Computed values

MgCu₂SiSSe₃ (P1), 50% unlike-species pairs, P1 ordering by HSEsol (remark: doubtful: it includes the strain energy of another functional's geometry) -> energy difference ΔE with respect to the Cm arrangement having 67% dissimilar-atom pairs 17.92 meV per atom
Mg2CuAlSe4 (I-42m) by vdW-DF -> stiffness matrix element C13 39.66 GPa, stiffness matrix element C33 62.07 GPa, stiffness matrix element C44 26.92 GPa, ν_VRH 0.321, longitudinal sound velocity vl (polycrystalline) 4.470 km/s, isotropic aggregate VS 2.296 km/s
Sr₃MnN₃ (P6₃/m), biaxially strained by -0.5% in the (0001) plane by r2SCAN -> magnetic moment per atom 0.20 μ_B/atom
Ba2CoB2O6 (R-3m), +3.6% biaxial strain in the (0001) plane by SCAN -> magnetic moment per atom 0.27 μ_B/atom
ScGe₂BiS₅ (R3m) by LDA -> average volume per atom 21.2 Å³/atom
In7NAs6 (R3m) by r2SCAN -> formation energy from the elements -0.24 eV per atom
TiIr (P4/mmm), +5.4% shear strain between [001] and [100] by HSE06 -> calculated energy band gap 0.00 eV [experimental value: unstrained TiIr (phase not stated): band gap = 0 eV (a metal, no gap)]
CO₂ (R3̄m) by OFR2 -> conduction-band effective mass 0.77 m_e
LiBi (R-3m) by PBEsol -> electronic density of states near the Fermi level (within about 0.2 eV) 0.377 states/eV per atom, avg. Fermi velocity vF 9.596 10⁵ m/s
MnGeSb₂O₈ (Cmmm) by r2SCAN+rVV10 (remark: not the ground state) -> formation energy from the elements -1.75 eV per atom
HgCl2 (Pnma), +4.5% biaxial strain in the (100) plane, other dimensions held by HSE06+D3 -> calculated energy band gap 4.51 eV [experimental value: unstrained HgCl2 (Pnma): band gap = 4.4 eV]
3R-AgInO₂, +3.6% [112̄0]/[0001] shear strain by PBEsol (remark: doubtful: the gap is so narrow that the bands may be inverted) -> conduction-band effective mass 0.30 m_e